DFT results

PET-MAD-S 1.6+D3(BJ) (machine-learned potential) run on PdK2C2 (P-3m1, trigonal) finished: average volume per atom = 23.2 Å³/atom